Q: What does HSE06 give for a vacancy–H defect pair (V_{O}–H_{i}) in HfZrO4 [Pc, monoclinic] (O site, CN = 2 Hf + 1 Zr, ⟨d⟩ = 2.11 Å, M = 0 μB (q = +3) and 1 μB (q = +2)) (remark: one charge is never the lowest (negative U); the pair isn't bound at some charges; the host also self-traps holes; such energies were too low in their lab check)?
A: The vertical photoluminescence energy for hole capture at charge +2 is 2.54 eV and the E_abs for hole photoemission to the valence band from q = +3 (vertical) is 4.90 eV.

Task: estimate the r²SCAN molecular dynamics result for one impact of a neutral 50 eV Ar atom on Si(100)-(2×1), with one Br on each dimer atom (incident along the normal, on a line that passes 0.93 Å from Br 2.1 Å above the top and 0.70 Å from Si at the top, slab at 0 K) (remark: one trajectory, not a mean).
Answer: largest depth attained by Ar along the inward normal from the uppermost host atom (negative above it) -0.45 Å, projectile–Br d_min over the whole run 1.50 Å, projectile–Si d_min over the whole run 1.58 Å, highest single-atom silicon recoil energy in the target 7.72 eV and highest single-atom bromine recoil energy in the target 18.78 eV